First-principles data

erbium dichloride(11-20) [R3m, rhombohedral] | r²SCAN+D4 | γ_surf 0.58 J/m²
Y5GaTe5(001) [C2/m, monoclinic] | r²SCAN+rVV10 | γ_surf 0.71 J/m²
ordered Ba0.25Sr0.75TiO3(110) [Im-3m, cubic] | r²SCAN+rVV10 | γ_surf 1.53 J/m²
Al2CS [C222], (110) surface | r2SCAN (remark: may be polar) | γ_surf 1.58 J/m²
K2PbSnBr2Cl4(001) [P21/c, monoclinic] | r²SCAN+rVV10 | γ_surf 0.24 J/m²
ordered Cs0.5K0.5Al3O2N2(010) [C222, orthorhombic] | r²SCAN+rVV10 | γ_surf 0.37 J/m²
Ta3Ru8Al3Sn2(210) [Pm-3m, cubic] | r²SCAN+rVV10 | γ_surf 3.04 J/m²
LiBa24Sb6I29 [P1], (11-2) surface | r2SCAN (remark: may be polar) | γ_surf 0.18 J/m²
In2AlSb3 [I-4m2], (001) surface | r²SCAN+rVV10 | γ_surf 0.73 J/m²
ZrAl2Ge(116) [I4/mmm, tetragonal] | r2SCAN | γ_surf 0.96 J/m²
GaAlTeO6 [P42nm], (101) surface | r2SCAN | γ_surf 1.38 J/m²
In3Ga2As5 [R3m], (10-11) surface | r²SCAN+rVV10 | γ_surf 0.90 J/m²
CaAl2As2 [P63/mmc], (10-10) surface | r²SCAN+rVV10 | γ_surf 0.89 J/m²
RbY2BiTe2(01-12) [P-3m1, trigonal] | r²SCAN+rVV10 | γ_surf 0.47 J/m²
Cu5InSi2Se8(1-11) [P1, triclinic] | r2SCAN | γ_surf 0.37 J/m²
Ca4SnS5 [C2/m], (001) surface | r2SCAN | γ_surf 0.38 J/m²
YRu2B2(111) [Fddd, orthorhombic] | r2SCAN | γ_surf 1.96 J/m²
Na3Ti14N18 [C2/m], (13-4) surface | r2SCAN | γ_surf 1.08 J/m²
ordered K1.5Li2.5Bi(0001) [P-3m1, trigonal] | r²SCAN+rVV10 | γ_surf 0.16 J/m²
Ir3PdSi2(201) [P-4m2, tetragonal] | r2SCAN | γ_surf 2.19 J/m²
Ca4Fe14O25 [R32], (0001) surface | r²SCAN+U (remark: may be polar) | γ_surf 1.34 J/m²
VIr4Be3(111) [Pmmn, orthorhombic] | r2SCAN | γ_surf 2.95 J/m²
Fe2Pd7(010) [C2/m, monoclinic] | r2SCAN | γ_surf 1.78 J/m²
Sr2BiAlO6(001) [P21/c, monoclinic] | r2SCAN | γ_surf 0.91 J/m²
SrLaZnTaO6(100) [P21, monoclinic] | r2SCAN | γ_surf 1.17 J/m²
B2 CoBe(100), non-spin-polarized | r2SCAN | γ_surf 2.94 J/m²
Sc2Ir3Al9(110) [C2/c, monoclinic] | r2SCAN | γ_surf 1.92 J/m²
NiAs-type niobium monosulfide(10-10) [P63/mmc, hexagonal] | r2SCAN | γ_surf 0.84 J/m²
K2MgGe(110) [Cmcm, orthorhombic] | r2SCAN | γ_surf 0.32 J/m²
Sr3Sc2Te2O12(21-31) [R-3, rhombohedral] | r2SCAN (remark: may be polar) | γ_surf 1.48 J/m²
Zr2W3Re [P63/mmc], (20-23) surface | r2SCAN | γ_surf 3.20 J/m²
Pd6PtAu2Cd9(313) [Cmmm, orthorhombic] | r2SCAN | γ_surf 0.98 J/m²